transition-state theory on ωB97M-V//r2SCAN+rVV10 predicts that the reaction O-SiH2(NEt2)* → O-SiH3* + EtN=CHMe (β-hydride elimination; following O-H* + SiH2(NEt2)2 → O-SiH2(NEt2)* + HNEt2; the grafted Si is bonded to one O of the surface) on low-cristobalite SiO2(101) with 4.9 single silanol groups per square nanometre (1.63 nm² surface cell) (remark: not checked against measurements; a lower path may exist) has a log₁₀ of the first-order rate constant for barrier crossing at 100 °C, in s⁻¹ of -24.7, a log₁₀ of the first-order rate constant for barrier crossing at 200 °C, in s⁻¹ of -16.8, a log₁₀ of the first-order rate constant for barrier crossing at 300 °C, in s⁻¹ of -11.7 and a log₁₀ of the first-order rate constant for barrier crossing at 400 °C, in s⁻¹ of -8.0.
rev-vdW-DF2 predicts that Magnéli phase Ti7O13 (remark: has imaginary modes; open d shells are described poorly without a U; only collinear orders in a small cell were searched) has a M_tot per f.u. of 0.96 Bohr magnetons and a largest site-resolved magnetic moment of 0.26 Bohr magnetons.
G0W0@r2SCAN + r2SCAN relaxation energies predicts that As on O's site in MgO (Fm-3m) (remark: the host's gap may be too narrow; not converged with the cell's size; not checked against measurements) has a (0/1−) thermodynamic transition level above the valence band edge of 4.15 eV.
PBE0-D3(BJ)//ωB97X-D3(BJ) gives the gas-phase ion-pair formation e⁻ + SiH2(NSi2H6) → SiH(NSi2H6)⁺ + H⁻ + e⁻ (remark: not checked against measurements) a reaction threshold energy from thermochemistry at 0 K of 9.79 eV.
ωB97X-D3(BJ) predicts that gaseous LuBr2⁻ (singlet, anion of: lutetium dibromide) has a harmonic frequency 1 of 4 (lowest to highest) of 17 cm-1, a harmonic frequency 2 of 4 (lowest to highest) of 18 cm-1, a harmonic frequency 3 of 4 (lowest to highest) of 170 cm-1 and a harmonic frequency 4 of 4 (lowest to highest) of 216 cm-1.
ωB97M-V//ωB97X-D3(BJ) gives the gas-phase ion-pair formation e⁻ + BMeCl2 → BMeCl⁺ + Cl⁻ + e⁻ (remark: not checked against measurements) a reaction threshold energy from thermochemistry at 0 K of 8.23 eV.
r2SCAN+rVV10 predicts that free-standing pristine h-BN monolayer with one Bi adatom (remark: this method missed its lab check) has a binding energy at the most stable site, relative to the free atom (positive = bound) of 0.18 eV, a transition-state energy for penetration relative to the free atom of 10.99 eV, a most favorable site energy measured from bulk bismuth of 2.37 eV and an E_f of the penetration transition state (μ_Bi = bulk Bi) of 13.53 eV.
HISS gives an O vacancy with added F near the interface of amorphous Al2O3 on amorphous InGaZnO4 (2.0 Å into the amorphous Al2O3 from interface 2) (remark: one site in one model; a lower structure may be missing; not checked against measurements) a passivation energy with respect to molecular F2 for EF at midgap of amorphous InGaZnO4 (exothermic < 0) of -3.34 eV and a reaction energy of passivation by HF with release of 1/2 H2, Fermi level at midgap of amorphous InGaZnO4 (negative = exothermic) of -0.30 eV.
r2SCAN+rVV10 gives a Pca2_1 Hf0.5Zr0.5O2 (110) slab in vacuum (16 cation layers) (clean slab, c as the polar axis, Hf layers alternating with Zr layers) (remark: not checked against measurements) an effective coordination number (ECoN) of cation layer 1, counted from the surface (average of the two surfaces) of 5.3, an effective coordination number (ECoN) of cation layer 2, counted from the surface (average of the two surfaces) of 6.6, an effective coordination number (ECoN) of cation layer 3, counted from the surface (average of the two surfaces) of 6.9, an effective coordination number (ECoN) of cation layer 4, counted from the surface (average of the two surfaces) of 6.8, an effective coordination number (ECoN) of cation layer 5, counted from the surface (average of the two surfaces) of 6.8 and an effective coordination number (ECoN) of cation layer 6, counted from the surface (average of the two surfaces) of 6.8.
binary-encounter-Bethe (BEB) theory on Hartree-Fock orbitals with an ωB97M-V threshold gives gaseous Mo(C2H4)(CO)5 (name: pentacarbonyl(ethylene)molybdenum) (remark: not checked against measurements; Hartree-Fock's electronic state may differ from DFT's) a σ_ion (total, electron impact, 50 eV) of 20.3 Å², a σ_ion (total, electron impact, 70 eV) of 22.4 Å², a σ_ion (total, electron impact, 100 eV) of 22.6 Å², a σ_ion (total, electron impact, 200 eV) of 19.0 Å², a σ_ion (total, electron impact, 500 eV) of 11.6 Å² and a σ_ion (total, electron impact, 1000 eV) of 7.19 Å².
r2SCAN meta-GGA gives a Ga dangling bond back-bonded to three N atoms near the interface of SiO2 on the polar faces of GaN (0.7 Å into the GaN from interface 1, the Ga face, (0001), of GaN against SiO2, total charge 0, reaction: Ga-H + H′2 → Ga-H′ + HH′) (remark: one path at one site in one model; an end point may not be fully relaxed; the path dips below its end; not checked against measurements) a reaction energy, ΔE of -0.44 eV.
RPBE//rev-vdW-DF2 predicts that the reaction CH2CHCH* → CHCHCH* + H* on Si-terminated tetragonal MoSi2(112) has a forward activation barrier from the adsorbed reactant of 1.44 eV.
r2SCAN meta-GGA predicts that an O atom (bonded to 1 Ga and 3 Zn; 3.01 Å from the defect) at an O vacancy holding one H (charge -1; as H on metal; the missing O was bonded to 1 In, 1 Ga and 1 Zn; nearest metals Zn at 1.5 Å, Ga at 1.6 Å, In at 2.4 Å, Ga at 3.1 Å and Zn at 3.3 Å) in In-Ga-Zn oxide (amorphous, 1:3:2 metal atomic ratio) (remark: not checked against measurements; a learned potential made the glass; the structure isn't a minimum in HSE06; metals trap two of the electrons, and in HSE06 such forms are almost never as stable as charge +1; without the cell's charged background, about 0.2 eV higher per unit of positive charge; with the core hole its sign may differ) has an initial-state O 1s core-level binding energy shift relative to the O average in the defect-free film of 0.00 eV and an initial-state O 1s core-level binding energy shift relative to the same atom in the defect-free structure of -0.14 eV.
r2SCAN+rVV10 gives the reaction 1/2 I2(g) → I(surface) on I-covered Cu(110) at a coverage of 5.6 I atoms/nm², starting from the clean surface (0.72 nm² surface cell) (remark: this method missed its lab check) an average reaction energy from zero to this coverage of -2.27 eV and a mean differential reaction energy over the coverage step from 2.8 per nm² to this coverage of -2.23 eV.
transition-state theory with Eckart tunneling on PBE0-D3(BJ)//ωB97X-D3(BJ) predicts that the gas-phase reaction MoF6 + Si(NH2)4 → Mo(NH2)F5 + SiF(NH2)3 (second reactant: a molecular model of an amino group; surface modeled: silicon nitride) (remark: not checked against measurements) has a log10 of the high-pressure-limit rate constant (cm³ molecule⁻¹ s⁻¹) at 100 °C of -18.7, a log10 of the high-pressure-limit rate constant (cm³ molecule⁻¹ s⁻¹) at 200 °C of -18.0, a log10 of the high-pressure-limit rate constant (cm³ molecule⁻¹ s⁻¹) at 300 °C of -17.6 and a log10 of the high-pressure-limit rate constant (cm³ molecule⁻¹ s⁻¹) at 400 °C of -17.2.
ωB97X-D3(BJ) predicts that gaseous Cu(OH)(dmap)⁻ (singlet, rearranged, anion of: (1-dimethylamino-2-propoxo)(hydroxo)copper) has a zero-point vibrational energy (ZPVE) of 4.989 eV.